Computed values

[mBEEF] Al5InN5Sb (P3m1): electronic DOS in a window of about ±0.4 eV centered on the Fermi energy = 0.087 states/eV per atom
[HSE06+D3] C6H6O4 (P21), at 1 GPa: calculated minimum vertical band gap = 4.690 eV
[rVV10] C16H12N8Se2 (P-1) (remark: doubtful): hole conductivity effective mass (directional harmonic mean) = 3.080 m₀
[DFT-r2SCAN] Ta2Sr2O7 (Cmc2_1), +3% biaxial strain in the (001) plane, other dimensions held: E(ε) − E(0) = 25.24 meV/atom, half-trace of the in-plane stress tensor (compression negative) = 9.386 GPa
[r²SCAN+D3(BJ)] C4H5BrN2O (P-1), at 2 GPa (remark: without LO-TO splitting): maximum zone-center phonon frequency (no LO-TO splitting) = 3632 cm^-1
[TM] GaNiAgSc (F-43m): electronic DOS in a window of about ±0.2 eV centered on the Fermi energy = 0.580 states/eV per atom, average Fermi velocity = 4.365 10⁵ m/s
[DFT-HSE06] Sn6InCu (R-3): electronic DOS in a window of about ±0.2 eV centered on the Fermi energy = 0.507 states/eV per atom
[HSE12] InZnY2 (P4/mmm): calculated VBM–CBM gap = 0.00 eV